Simulation summary

Formula & System & Theory & Remark & Removal energy (at the easiest site found, with any ligands taken from the surface) [eV] \\
\hline
4H-SiC(0001̄) with one H on each top C atom, after adsorbing 2.0 H per nm² & removal of one surface atom as CH4(g), in-plane supercell area: 0.98 nm2 & rev-vdW-DF2//r2SCAN+rVV10 & not checked against measurements; a rebuilt layer, which a real surface needn't reach; an upper bound; on the hexagonally stacked one of this polytype's two terraces & 2.39 \\
Si(111)-F surface with 6.9 nm⁻² of additional adsorbed F on top of one F per top Si atom & removal of one surface atom as SiF3(g), in-plane supercell area: 1.15 nm2 & RPBE//r2SCAN+rVV10 & not checked against measurements; a rebuilt layer, which a real surface needn't reach; an upper bound & 1.49 \\
diamond(100)-(2×1) whose dimer atoms each carry one H, with 4.0 HCl adsorbed per nm² & removal of one surface atom as CH2(g), in-plane supercell area: 1.01 nm2 & HSE06//r2SCAN+rVV10 & not checked against measurements; a rebuilt layer, which a real surface needn't reach; an upper bound & 6.23 \\
Ge(110):H, one H on each top Ge atom, after substituting Br for 6.6 H per nm² & removal of one surface atom as GeBr(g), in-plane supercell area: 1.36 nm2 & r2SCAN+rVV10 & not checked against measurements; an upper bound & 4.03 \\
initially clean Rh(111) after adsorption of 8.0 Cl atoms per nm² & removal of one surface atom as RhCl(g), in-plane supercell area: 0.75 nm2 & RPBE//r2SCAN+rVV10 & not checked against measurements; an upper bound; r2SCAN+rVV10's magnetism here may be an artefact & 4.05 \\
AlN(0001), with OH on three in four of the top Al atoms and H2O on the rest, after adsorbing 8.0 HCl per nm² & removal of one surface atom as NH3(g), 1.00 nm² cell & rev-vdW-DF2//r2SCAN+rVV10 & not checked against measurements; a rebuilt layer, which a real surface needn't reach; an upper bound; the polar slab has an unscreened field; the starting surface has a lower form & 1.28 \\
HCl-adsorbed a-Al₂O₃ (5.4 HCl/nm², initially bare surface) & removal of one surface atom as AlCl3(g), in-plane supercell area: 1.11 nm2 & rev-vdW-DF2//r2SCAN+rVV10 & not checked against measurements; a rebuilt layer, which a real surface needn't reach; an upper bound; one patch of a glass that a learned potential made & 3.62 \\
GaN(101̄0) with one NH₂ on each top Ga and one H on each top N, after adsorption of 4.1 HCl per nm² & removal of one surface atom as NH3(g), in-plane supercell area: 0.99 nm2 & HSE06//r2SCAN+rVV10 & not checked against measurements; an upper bound & 0.75 \\